Computed values

compound & space group & method & result \\
\hline
MgZnSi2P4 & I-4 & r2SCAN & rms vibrational amplitude of magnesium in the c direction at 298 K 0.108 Å; Mg RMS displacement ⊥ c at 298 K 0.097 Å; rms vibrational amplitude of zinc in the c direction at 298 K 0.101 Å; Zn RMS displacement ⊥ c at 298 K 0.097 Å; rms vibrational amplitude of silicon in the c direction at 298 K 0.078 Å; Si RMS displacement ⊥ c at 298 K 0.080 Å \\
Sn5Se6 & C2/m & r2SCAN+rVV10 & root mean square displacement (RMSD) of Sn along the crystallographic a axis at 298 K 0.132 Å; root-mean-square displacement of tin atoms along b at 298 K 0.128 Å; rms vibrational amplitude of tin in the c direction at 298 K 0.139 Å; root mean square displacement (RMSD) of Se along the crystallographic a axis at 298 K 0.133 Å; root-mean-square displacement of selenium atoms along b at 298 K 0.129 Å; rms vibrational amplitude of selenium in the c direction at 298 K 0.137 Å \\
ZnLaPO & R$\bar{3}$m & r2SCAN & rms vibrational amplitude of oxygen in the c direction at 298 K 0.083 Å; O RMS displacement ⊥ c at 298 K 0.086 Å \\
cesium holmium cadmium telluride CsHoCdTe$_3$ & Cmcm & r2SCAN+rVV10 & root mean square displacement (RMSD) of Cs along the crystallographic a axis at 298 K 0.149 Å; root-mean-square displacement of cesium atoms along b at 298 K 0.144 Å; rms vibrational amplitude of cesium in the c direction at 298 K 0.183 Å; root mean square displacement (RMSD) of Ho along the crystallographic a axis at 298 K 0.103 Å; root-mean-square displacement of holmium atoms along b at 298 K 0.133 Å; rms vibrational amplitude of holmium in the c direction at 298 K 0.106 Å \\
wurtz-stannite SnCdLi$_2$S$_4$ & - & r2SCAN & root mean square displacement (RMSD) of Li along the crystallographic a axis at 298 K 0.147 Å; root-mean-square displacement of lithium atoms along b at 298 K 0.149 Å; rms vibrational amplitude of lithium in the c direction at 298 K 0.153 Å; root mean square displacement (RMSD) of Cd along the crystallographic a axis at 298 K 0.126 Å; root-mean-square displacement of cadmium atoms along b at 298 K 0.139 Å; rms vibrational amplitude of cadmium in the c direction at 298 K 0.137 Å \\
manganese arsenide Mn$_3$As & Cmcm & r2SCAN & root mean square displacement (RMSD) of Mn along the crystallographic a axis at 298 K 0.101 Å; root-mean-square displacement of manganese atoms along b at 298 K 0.084 Å; rms vibrational amplitude of manganese in the c direction at 298 K 0.097 Å; root mean square displacement (RMSD) of As along the crystallographic a axis at 298 K 0.087 Å; root-mean-square displacement of arsenic atoms along b at 298 K 0.073 Å; rms vibrational amplitude of arsenic in the c direction at 298 K 0.084 Å \\
Ge$_5$Te$_6$ & R$\bar{3}$m & r2SCAN+rVV10 & rms vibrational amplitude of germanium in the c direction at 298 K 0.137 Å; Ge RMS displacement ⊥ c at 298 K 0.116 Å; rms vibrational amplitude of tellurium in the c direction at 298 K 0.117 Å; Te RMS displacement ⊥ c at 298 K 0.098 Å \\
In$_6$AsO$_{12}$ & R$\bar{3}$ & r2SCAN & rms vibrational amplitude of indium in the c direction at 298 K 0.075 Å; In RMS displacement ⊥ c at 298 K 0.081 Å; rms vibrational amplitude of arsenic in the c direction at 298 K 0.065 Å; As RMS displacement ⊥ c at 298 K 0.065 Å; rms vibrational amplitude of oxygen in the c direction at 298 K 0.082 Å; O RMS displacement ⊥ c at 298 K 0.090 Å \\
BaCa(HPO4)2 & P21/c & r2SCAN & root mean square displacement (RMSD) of O along the crystallographic a axis at 298 K 0.112 Å; root-mean-square displacement of oxygen atoms along b at 298 K 0.101 Å; rms vibrational amplitude of oxygen in the c direction at 298 K 0.111 Å \\
Ga$_2$Mg$_2$Te$_2$S$_3$ & P$\bar{3}$m1 & r2SCAN+rVV10 & rms vibrational amplitude of sulfur in the c direction at 298 K 0.109 Å; S RMS displacement ⊥ c at 298 K 0.113 Å \\
AgYP$_2$Se$_6$ & P$\bar{3}$1c & r2SCAN+rVV10 & rms vibrational amplitude of silver in the c direction at 298 K 0.331 Å; Ag RMS displacement ⊥ c at 298 K 0.271 Å; rms vibrational amplitude of yttrium in the c direction at 298 K 0.142 Å; Y RMS displacement ⊥ c at 298 K 0.112 Å; rms vibrational amplitude of phosphorus in the c direction at 298 K 0.121 Å; P RMS displacement ⊥ c at 298 K 0.108 Å \\
lutetium copper oxide Lu$_2$Cu$_2$O$_5$ & Pna2$_1$ & r2SCAN & root mean square displacement (RMSD) of Lu along the crystallographic a axis at 298 K 0.071 Å; root-mean-square displacement of lutetium atoms along b at 298 K 0.064 Å; rms vibrational amplitude of lutetium in the c direction at 298 K 0.072 Å; root mean square displacement (RMSD) of Cu along the crystallographic a axis at 298 K 0.069 Å; root-mean-square displacement of copper atoms along b at 298 K 0.095 Å; rms vibrational amplitude of copper in the c direction at 298 K 0.069 Å \\
BaSr4Fe5O15 & P4/mmm & r2SCAN+U & rms vibrational amplitude of barium in the c direction at 298 K 0.066 Å; Ba RMS displacement ⊥ c at 298 K 0.063 Å; rms vibrational amplitude of strontium in the c direction at 298 K 0.075 Å; Sr RMS displacement ⊥ c at 298 K 0.077 Å; rms vibrational amplitude of iron in the c direction at 298 K 0.057 Å; Fe RMS displacement ⊥ c at 298 K 0.057 Å \\
CuBa$_2$O$_2$Cl & R$\bar{3}$m & r2SCAN & rms vibrational amplitude of barium in the c direction at 298 K 0.125 Å; Ba RMS displacement ⊥ c at 298 K 0.105 Å; rms vibrational amplitude of copper in the c direction at 298 K 0.110 Å; Cu RMS displacement ⊥ c at 298 K 0.125 Å; rms vibrational amplitude of oxygen in the c direction at 298 K 0.115 Å; O RMS displacement ⊥ c at 298 K 0.126 Å \\
Ba$_3$P$_3$N$_7$ & P2/c & r2SCAN & root mean square displacement (RMSD) of Ba along the crystallographic a axis at 298 K 0.077 Å; root-mean-square displacement of barium atoms along b at 298 K 0.087 Å; rms vibrational amplitude of barium in the c direction at 298 K 0.083 Å; root mean square displacement (RMSD) of P along the crystallographic a axis at 298 K 0.060 Å; root-mean-square displacement of phosphorus atoms along b at 298 K 0.063 Å; rms vibrational amplitude of phosphorus in the c direction at 298 K 0.060 Å \\
magnesium zinc manganese oxide MgZnMn$_2$O$_6$ & R3 & r2SCAN+U & rms vibrational amplitude of oxygen in the c direction at 298 K 0.072 Å; O RMS displacement ⊥ c at 298 K 0.067 Å \\
Fe2Al3Si3 & P21/c & r2SCAN & root mean square displacement (RMSD) of Fe along the crystallographic a axis at 298 K 0.055 Å; root-mean-square displacement of iron atoms along b at 298 K 0.061 Å; rms vibrational amplitude of iron in the c direction at 298 K 0.053 Å; root mean square displacement (RMSD) of Al along the crystallographic a axis at 298 K 0.080 Å; root-mean-square displacement of aluminum atoms along b at 298 K 0.084 Å; rms vibrational amplitude of aluminum in the c direction at 298 K 0.086 Å \\
yttrium vanadium oxide YVO$_3$ & C2/c & r2SCAN+U & root mean square displacement (RMSD) of Y along the crystallographic a axis at 298 K 0.072 Å; root-mean-square displacement of yttrium atoms along b at 298 K 0.072 Å; rms vibrational amplitude of yttrium in the c direction at 298 K 0.072 Å; root mean square displacement (RMSD) of V along the crystallographic a axis at 298 K 0.060 Å; root-mean-square displacement of vanadium atoms along b at 298 K 0.058 Å; rms vibrational amplitude of vanadium in the c direction at 298 K 0.060 Å \\
copper platinum fluoride CuPt$_2$F$_{12}$ & P$\bar{1}$ & r2SCAN+rVV10 & root mean square displacement (RMSD) of F along the crystallographic a axis at 298 K 0.121 Å; root-mean-square displacement of fluorine atoms along b at 298 K 0.119 Å; rms vibrational amplitude of fluorine in the c direction at 298 K 0.119 Å \\
YBaSe$_2$F & P4/mmm & r2SCAN+rVV10 & rms vibrational amplitude of fluorine in the c direction at 298 K 0.075 Å; F RMS displacement ⊥ c at 298 K 0.220 Å \\
CaCu5-type Cu$_5$La & - & r2SCAN & rms vibrational amplitude of lanthanum in the c direction at 298 K 0.121 Å; La RMS displacement ⊥ c at 298 K 0.089 Å; rms vibrational amplitude of copper in the c direction at 298 K 0.086 Å; Cu RMS displacement ⊥ c at 298 K 0.099 Å \\
sodium holmium sulfide NaHoS$_2$ & R$\bar{3}$m & r2SCAN & rms vibrational amplitude of sodium in the c direction at 298 K 0.120 Å; Na RMS displacement ⊥ c at 298 K 0.133 Å; rms vibrational amplitude of holmium in the c direction at 298 K 0.096 Å; Ho RMS displacement ⊥ c at 298 K 0.078 Å; rms vibrational amplitude of sulfur in the c direction at 298 K 0.091 Å; S RMS displacement ⊥ c at 298 K 0.086 Å \\
SrCo$_3$C$_4$O$_{12}$ & R3 & r2SCAN+U & rms vibrational amplitude of strontium in the c direction at 298 K 0.100 Å; Sr RMS displacement ⊥ c at 298 K 0.102 Å; rms vibrational amplitude of cobalt in the c direction at 298 K 0.091 Å; Co RMS displacement ⊥ c at 298 K 0.081 Å; rms vibrational amplitude of carbon in the c direction at 298 K 0.095 Å; C RMS displacement ⊥ c at 298 K 0.081 Å \\
iron silicide Fe$_5$Si & P$\bar{3}$m1 & r2SCAN & rms vibrational amplitude of iron in the c direction at 298 K 0.067 Å; Fe RMS displacement ⊥ c at 298 K 0.069 Å; rms vibrational amplitude of silicon in the c direction at 298 K 0.081 Å; Si RMS displacement ⊥ c at 298 K 0.084 Å \\